Compound; Space group; Functional; Computed smallest direct gap [eV]
β-Zn2V2O7; C2/m; PBE; 2.474